## LaYPd2 in P4/mmm, No. 123, Ag replacing Pd (Ag(Pd)), 1 in 16
r2SCAN results
density of states within about 0.4 eV of the Fermi level: 0.748 states/eV per atom

## ScCoCuIn in F-43m, No. 216, neutral antisite Co on the In sublattice (Co(In)), 32-atom cell
r2SCAN results
density of states within about 0.4 eV of the Fermi level: 0.435 states/eV per atom
spin polarisation near the Fermi level: 1.29 %
net spin moment of the cell: 14.31 μB
largest spin moment on one atom: 2.026 μB

## AuAg2InSn in Fmm2, No. 42
PBEsol results
density of states within about 0.4 eV of the Fermi level: 0.364 states/eV per atom

## K2LaRuO6 in Fm-3m, No. 225, Ba replacing K (Ba(K)), 1 in 6
r2SCAN results
density of states within about 0.4 eV of the Fermi level: 0.549 states/eV per atom

## MnZnGa2 in P4/mmm, No. 123
HSE06 results
density of states within about 0.4 eV of the Fermi level: 0.218 states/eV per atom
largest spin moment on one atom: 4.138 μB

## ordered Sn2SbTe0.5Se0.5 in Fmm2, No. 42, neutral Sb monovacancy (V(Sb)), 32-atom cell
r2SCAN+SOC results
density of states within about 0.4 eV of the Fermi level: 0.364 states/eV per atom

## Ti3Cu2Al in P4/mmm, No. 123, Pt replacing Cu (Pt(Cu)), 1 in 8
PBEsol results
density of states within about 0.4 eV of the Fermi level: 1.039 states/eV per atom

## Sr3ScFe2O9 in P-3m1, No. 164
r2SCAN results
density of states within about 0.4 eV of the Fermi level: 0.154 states/eV per atom
largest spin moment on one atom: 2.929 μB

## Ta3W3Mo in R3m, No. 160, neutral Ta monovacancy (V(Ta)) (next to 2 Ta and 6 W), 28-atom cell
optB88-vdW results
density of states within about 0.4 eV of the Fermi level: 0.687 states/eV per atom

## Ga3Al3NAs5 in Pm, neutral Al-on-As antisite (site 1 of 5), 24-atom cell
optB88-vdW results
density of states within about 0.4 eV of the Fermi level: 0.181 states/eV per atom

## L12 VPd3, Mo replacing Pd (Mo(Pd)), 1 in 24
PBEsol results
density of states within about 0.4 eV of the Fermi level: 1.059 states/eV per atom
spin polarisation near the Fermi level: 52.73 %
net spin moment of the cell: 6.583 μB
largest spin moment on one atom: 1.203 μB

## TaAu4 in I4/mmm, No. 139, Ti replacing Ta (Ti(Ta)), 1 in 5
r2SCAN results
density of states within about 0.4 eV of the Fermi level: 0.456 states/eV per atom

## CaCu3Se3 in R-3, No. 148, Sc replacing Ca (Sc(Ca)), 1 in 4
LDA results
density of states within about 0.4 eV of the Fermi level: 0.536 states/eV per atom

## CrPd6Zn in Pmmm, No. 47, Hg replacing Zn (Hg(Zn)), 1 in 4
PBEsol results
density of states within about 0.4 eV of the Fermi level: 0.997 states/eV per atom
net spin moment of the cell: 0.000 μB
largest spin moment on one atom: 2.755 μB

## FeCoNi2 in P4/mmm, No. 123, neutral Ni monovacancy (V(Ni)), 32-atom cell
r2SCAN results
density of states within about 0.4 eV of the Fermi level: 0.600 states/eV per atom
spin polarisation near the Fermi level: -53.73 %
net spin moment of the cell: 47.81 μB
largest spin moment on one atom: 3.074 μB

## Sr2Zn5Sn3 in P4mm, No. 99, neutral Sn monovacancy (V(Sn)) (site 2 of 3), 30-atom cell
PBEsol results
density of states within about 0.4 eV of the Fermi level: 0.332 states/eV per atom

## Hf4Zr3C2N5 in Cm, No. 8, B replacing C (B(C)) (next to 3 Hf and 3 Zr), 1 in 6
r2SCAN results
density of states within about 0.4 eV of the Fermi level: 0.251 states/eV per atom

## NbRu2Al in Fm-3m, Cr substituting for Al, 1 in 8
r2SCAN results
density of states within about 0.4 eV of the Fermi level: 0.186 states/eV per atom
spin polarisation near the Fermi level: 59.04 %
net spin moment of the cell: 3 μB
largest spin moment on one atom: 2.948 μB

## Ni3Au5 in Cmmm, No. 65
GAM results
density of states within about 0.4 eV of the Fermi level: 1.358 states/eV per atom
spin polarisation near the Fermi level: -35.83 %
largest spin moment on one atom: 0.242 μB

## La2Cu4AsP2 in C2221
r2SCAN results
density of states within about 0.4 eV of the Fermi level: 0.430 states/eV per atom
energy of mixing from La2Cu4P3 and La2Cu4As3 in the I-4m2 structure: -8.115 meV/atom

## CaMg2Rh in Pnma, No. 62, neutral Rh monovacancy (V(Rh)), 32-atom cell
r2SCAN results
density of states within about 0.4 eV of the Fermi level: 0.490 states/eV per atom

## LaZrGe in I4/mmm, No. 139, neutral Ge monovacancy (V(Ge)), 30-atom cell
r2SCAN results
density of states within about 0.4 eV of the Fermi level: 1.229 states/eV per atom

## Sc4ZnS2 in Cmcm, No. 63, neutral Zn monovacancy (V(Zn)), 28-atom cell
PBEsol results
remark: doubtful: it relaxed to a cell whose proportions differ from the given one's by over 8%
density of states within about 0.4 eV of the Fermi level: 0.729 states/eV per atom

## Ca2IrSn8 in P4/mmm
mBEEF results
density of states within about 0.4 eV of the Fermi level: 0.380 states/eV per atom

## GdIrIn in P31m, No. 157
HSE12s results
density of states within about 0.4 eV of the Fermi level: 0.527 states/eV per atom
spin polarisation near the Fermi level: 11.30 %
largest spin moment on one atom: 7.153 μB

## Ti4CoAg in P4/mmm, neutral Ag vacancy, 24-atom cell
HSE06 results
density of states within about 0.4 eV of the Fermi level: 0.483 states/eV per atom
spin polarisation near the Fermi level: 16.22 %
net spin moment of the cell: 2.374 μB
largest spin moment on one atom: 1.563 μB

## Mg14InSn in P4/mmm
r2SCAN+D3(BJ) results
density of states within about 0.4 eV of the Fermi level: 0.382 states/eV per atom

## Sc3InS in Pm-3m, No. 221
PBEsol results
density of states within about 0.4 eV of the Fermi level: 0.600 states/eV per atom

## Pd2B in Pnnm, Al substituting for Pd, 1 in 16
AM05 results
density of states within about 0.4 eV of the Fermi level: 0.246 states/eV per atom

## PtSeTe in P3m1, No. 156, neutral antisite Se on the Pt sublattice (Se(Pt)) (site 2 of 5), 45-atom cell
r2SCAN results
density of states within about 0.4 eV of the Fermi level: 0.318 states/eV per atom

## NiAu3 in I4/mmm, No. 139
mBEEF results
density of states within about 0.4 eV of the Fermi level: 0.706 states/eV per atom

## Pd5InGe in P4/mmm, No. 123
optB88-vdW results
density of states within about 0.4 eV of the Fermi level: 0.389 states/eV per atom